r²SCAN run on zinc-blende cadmium telluride (space group F-43m), P dopant on a Te site paired with an As dopant on a Te site, charge +2, atom: Cd with 1 P at 2.50 Å and 2 Te at 2.78 to 2.79 Å, 2.5 Å from the defect finished: ground-state partial charge on cadmium from Bader analysis = 0.58 e, Δq_Bader(Cd) relative to the pristine bulk = -0.02 e